amorphous InGaZnO$_4$ generated with a cooling rate of 3 K/ps, O atom (neighbours Ga at 1.85 Å (which has 3 O), In at 2.19 Å (5 O), In at 2.20 Å (6 O); 3.21 Å from the defect) at an O vacancy (charge +1; the missing O was bonded to 1 Ga and 3 Zn; nearest metals Ga at 1.9 Å, Zn at 2.1 Å, Zn at 2.8 Å, Zn at 3.1 Å and Ga at 3.3 Å) by LAK on r2SCAN geometries (remark: a learned potential made the glass; it may ionize in a larger cell; this form is never the stable one in HSE06) -> l = 0 component of the spin population in the atom's PAW augmentation sphere 0.005 electrons, p-orbital spin population in the atom's PAW sphere 0.057 electrons